{"compound": "gas-phase dissociative electron attachment e⁻ + Ge(vinyl)3 → Ge(vinyl)2 + C2H3⁻", "method": "r2SCAN-D4//ωB97X-D3(BJ)", "remark": "not checked against measurements", "thermochemical reaction threshold ΔE(0 K) [eV]": 1.87}
{"compound": "amorphous HfO2 with 6.7 OH per nm²", "system": "reaction [C6H6N]* + MoO2Cl2 → Cl* + [C6H6N]MoO2Cl at a full inhibitor layer of aniline (bound by aniline + OH* → C6H6N* + H2O; 4.2 per nm²), less one molecule per cell,, 1.19 nm² cell, gas at 10 Pa", "method": "transition-state theory on optB88-vdW//r2SCAN+rVV10", "remark": "not checked against measurements; from a constrained structure, not a true saddle; one patch of a glass that a learned potential made; the constraint may raise the top; with estimated vibrations", "log10 k_fwd (k_fwd in s⁻¹, adsorbed reactant) at 400 °C": 5.3}